bare Mo(110), surface Mo atom (bonded to 10 Mo, and to C and Ga of the adsorbate; 0.1 Å above the adsorbate-free surface's top heavy atom; one of 3 alike) beside intact adsorbed GaMe3, coverage 0.89 per nm²
functional: r²SCAN+rVV10
remark: at best metastable, as a reacted form is lower
shortest Mo-Mo bond distance: 2.70 Å
Mo-Mo bond length (max): 3.26 Å
r(Mo_surf–C_ads): 2.69 Å
r(Mo_surf–Ga_ads): 2.72 Å

self-trapped holes (a peroxide at charge +2) in amorphous Ga-Zn oxide (Ga:Zn = 1:2), on atoms within a few Å of an O site at the top of the valence band, originally bonded to Zn at 1.81 Å, Zn at 1.89 Å, Zn at 1.89 Å, Fermi level at the conduction band minimum, against the perfect film
functional: DD-PBE0
remark: a learned potential made the glass; not checked against measurements, and a related check on crystals missed; a single hole may be bound too weakly; one site in one model; includes a lasting rearrangement of the glass; a lower form of another sort isn't counted
E_form, charge state +1: 3.03 eV

CH2NH* → CHNH* + H* on the Si-terminated TaSi2(10-12) surface
functional: optB88-vdW//rev-vdW-DF2
remark: the same calculation in rev-vdW-DF2 missed its lab check
transition-state level on the energy profile, with the gas-phase reactant as zero: -1.10 eV

gaseous TaO2Cl⁺, doublet, cation of: chlorodioxotantalum
functional: ωB97X-D3(BJ)
min. Ta-O distance (centre to ligand): 1.686 Å
maximum Ta–O distance (central atom to ligand): 1.841 Å
Ta–Cl distance: 2.224 Å
Cl-Ta-O bond angle: 108 °
angle between two Ta–O bonds: 97 °

InGaZnO4 with an amorphous structure, O atom (neighbours Ga at 1.85 Å (which has 4 O), In at 2.09 Å (5 O), In at 2.23 Å (5 O); 2.83 Å from the defect) at an O vacancy (charge +2; the missing O was bonded to 3 In and 1 Ga; nearest metals In at 2.2 Å, Ga at 2.2 Å, In at 2.4 Å, In at 2.9 Å and Zn at 3.5 Å), smeared by 1 eV, energy axis anchored to the peak position measured for ZnO
functional: r²SCAN with half a core hole
remark: not checked against measurements; a learned potential made the glass
absolute height of the 1st of 3 peaks in the oxygen K-edge absorption spectrum: 0.92 Mb
O K-edge absorption cross section at the 2nd of 3 peaks: 0.97 Mb
σ_abs at the 3rd of 3 O K-edge peaks: 0.93 Mb

gaseous Bi(OMe)3, name: trimethoxobismuth
functional: PBE0-D3(BJ)//ωB97X-D3(BJ)
remark: not checked against measurements
vertical ionization energy: 9.34 eV
ionization energy (adiabatic): 8.69 eV
adiabatic EA: 0.75 eV
vertical detachment energy of the anion: 2.32 eV

AlN, Sn_Al, net spin moment: 0 μB for charge +1, 1 μB for charge 0
functional: HISS + one-dimensional multiphonon theory with HSE06 coupling
remark: one charge is never the lowest (negative U); from an extrapolated curve; near or past the s-wave limit, so it only shows fast capture; such values missed their lab check badly, and real capture can be far faster
direct nonradiative multiphonon electron capture cross section at T = 300 K, initial charge state +1: 3.3e-12 cm²

gaseous Ru(OAc)2⁺, quartet, cation of: bis(acetato)ruthenium
functional: ωB97X-D3(BJ)
net atomic charge of ruthenium in the Hirshfeld scheme: 0.90 e
Hirshfeld charge on each acetato ligand: 0.05 e
net Hirshfeld spin population at the Ru site: 2.65
Hirshfeld spin population on each acetato ligand: 0.18

zircon-type ZrSiO4, V_Zr, charge +1, spin 1/2, about C1 symmetry, nucleus: Zr with 8 O at 2.00 to 2.38 Å, 2.38 Å from the atom with the most spin
functional: PBEsol on HSE06 geometries
remark: the state is in doubt; the sign means little, as η is near 1
⁹¹Zr nuclear quadrupole coupling constant (NQCC): -37.2 MHz

LuPdGa (space group Pnma), crystal structure from r2SCAN, cell edges b, a, c in order of increasing length
functional: DFT-HSE06
ρ₀λ product along a (constant mean free path approximation): 11.1 ×10⁻¹⁶ Ω m²
(ρ₀λ)_b, constant mean free path: 12.9 ×10⁻¹⁶ Ω m²
c-axis ρ₀λ figure of merit in the constant-mean-free-path approximation: 22.1 ×10⁻¹⁶ Ω m²
ρ×λ figure of merit (constant mean free path, from the isotropic average of the conductivity tensor): 14.1 ×10⁻¹⁶ Ω m²

amorphous 4:2:3 indium-gallium-zinc oxide, O atom (bonded to 2 In, 1 Ga and 1 Zn; 3.70 Å from the defect) at an O vacancy (charge +2; the missing O was bonded to 2 In and 2 Ga; nearest metals Ga at 2.3 Å, In at 2.3 Å, Ga at 2.6 Å, In at 2.6 Å and In at 3.4 Å)
functional: DFT-r2SCAN
remark: not checked against measurements; a learned potential made the glass; without the cell's charged background, about 0.2 eV higher per unit of positive charge; with the core hole its sign may differ
initial-state O 1s core-level shift (CLS) from the mean O binding energy in the defect-free film: -0.32 eV
O 1s binding energy shift without final-state effects, relative to the same atom in the absence of the defect: 0.10 eV

beta-Si3N4, Fe_Si, charge 0, spin 2, about Cs symmetry, nucleus: N with 2 Si at 1.73 Å and 1 Fe at 1.83 Å, 1.83 Å from the atom with the most spin
functional: r²SCAN on HSE06 geometries
remark: the ground state is unsure
¹⁴N quadrupole coupling constant e²qQ/h: -1.52 MHz
∫(ρ↑ − ρ↓) dV over the atom's Voronoi cell: 0.155 electrons

Al-doped polar orthorhombic HfO2 (Pca2₁) with Al on 6.25% of cation sites and charge-compensating vacancies on 1.56% of O sites, (001) film biaxially strained by -2%, one Hf30Al2O63 SQS, P reversal in 32 f.u., lowest path found, path unconstrained
functional: r²SCAN+rVV10
remark: not checked against measurements; the path passes a structure below both polar states
barrier height for polarization switching: 36.0 meV per formula unit

gaseous InCl3(NH3)⁺, doublet, cation of: amminetrichloroindium
functional: ωB97X-D3(BJ)
energy of zero-point vibrations: 1.154 eV
lowest normal-mode frequency (harmonic): 48 cm^-1
highest harmonic frequency: 3559 cm^-1

TaN(110)/Pca2_1-Hf0.5Zr0.5O2(001)/TaN(110) heterostructure under short-circuit boundary conditions, 8 cation planes thick, ordered alloy, rock-salt TaN strained to fit the film, abrupt single-domain model, polarization counted from cubic fluorite, at the interface that the polarization points away from
functional: r²SCAN+rVV10
remark: not checked against measurements; the film reconstructed here
interfacial Hf–Ta contact density (Hf in the film, Ta in the electrode): 11.4 per nm²
closest Hf(film)···Ta(electrode) contact: 2.94 Å
average length of interfacial contacts between Hf atoms of the film and Ta atoms of the electrode: 3.56 Å

reaction Ti(CH3CH(CH3)O)N* → TiN* + CH3CH(CH3)O* on N/Ti-terminated TiN(100)
functional: RPBE//rev-vdW-DF2
remark: this method puts whole depositions too far uphill
ΔE of reaction with adsorbates at infinite separation: 1.06 eV

the reaction Si(CH3)(N(C(CH3)(NCH(CH3)2))(CH(CH3)2))* → iPr-amd* + SiCH3* on Co(0001), iPr-amd: N,N'-diisopropylacetamidinate
functional: harmonic transition-state theory on RPBE//rev-vdW-DF2
log10 of the forward rate coefficient in s⁻¹ at 200 °C: 8.1
log10 of the forward rate coefficient in s⁻¹ at 300 °C: 8.9
log10 of the forward rate coefficient in s⁻¹ at 400 °C: 9.4
300 °C reverse rate constant per site at unit coverages, log10(k/s⁻¹): 5.4

gas-phase dissociation ZnMeEt → ZnEt + CH3
functional: CCSD(T)//ωB97X-D3(BJ)
remark: not checked against measurements
bond cleavage energy at 0 K: 3.16 eV

Ru(0001)-(2×2)-O (0.25 ML, hcp sites), tetrakis(dimethylamido)hafnium adsorbed, 1.01 nm² supercell
functional: optB88-vdW//r²SCAN+rVV10
remark: not checked against measurements; crowded by its periodic images
molecular adsorption energy (negative if bound): -2.86 eV

bare Cu(111), reaction HfCp(NMe2)3 → C11H22HfN3* + H* (by C-H scission; HfCp(NMe2)3 = (cyclopentadienyl)tris(dimethylamido)hafnium) at a full inhibitor layer of acetylacetone (enol) (bound by Hacac → C5H7O2* + ½ H2; 2.7 per nm²), 1.48 nm² cell
functional: r²SCAN+rVV10
remark: the inhibitors move aside, over an unknown barrier
C–H distance of the forming or breaking bond in the activated complex: 2.15 Å
H–Cu distance of the forming or breaking bond in the activated complex: 1.80 Å
C–Cu distance of the forming or breaking bond in the activated complex: 3.05 Å

Zn/La co-doped SrTiO3 perovskite (1 Zn replacing Ti and 2 La replacing Sr per 8 f.u.), 0 K clamped monodomain response, lowest-energy atomic arrangement found, zero-stress geometry in P1, axes apc ≤ bpc ≤ cpc
functional: DFT-PBEsol
remark: the same calculation in r2SCAN+rVV10 missed its lab check; the cell is polar, so this may be a frozen ferroelectric's response; omits the quantum motion that keeps real SrTiO3 non-polar
mean static relative permittivity: 118
static dielectric constant along a: 108
static dielectric tensor component εbb: 145
zero-frequency relative permittivity for E ∥ c: 101

hydroxylated wurtzite ZnO(0001) (5.6 bridging OH/nm²) following adsorption of 5.5 HCl/nm², reaction HCl(g) → HCl(surface, split or whole), 1.08 nm² surface cell
functional: (RPA+rSE)@PBEsol//r²SCAN+rVV10
remark: not checked against measurements; a rebuilt layer, which a real surface needn't reach; the polar slab has an unscreened field
cumulative average reaction energy up to this coverage, starting from zero: -1.80 eV

Y- and W-codoped o-Hf0.5Zr0.5O2 (Pca2₁), Y at 12.5% and W at 6.25% of the cation sublattice, fully relaxed, one Hf13Zr13Y4W2O64 special quasirandom structure (SQS), single-domain, x_1 along the long axis and x_3 along P, with P referenced to fluorite
functional: r²SCAN+rVV10
remark: not checked against measurements
C11: 324 GPa
C22: 363 GPa
C33: 359 GPa
C23: 119 GPa
C13: 97 GPa
C12: 124 GPa

wurtzite Al0.75Sc0.25N:Si with 6.25% cation-site substitution and 2.08% of cation sites vacant for charge compensation, (0001) growth plane, +1% biaxial strain, disorder represented by a single quasi-random Al32Sc12Si3N48 supercell
functional: r²SCAN+rVV10
remark: this method missed its lab check
squared thickness-mode coupling factor k_t²: 20.4 %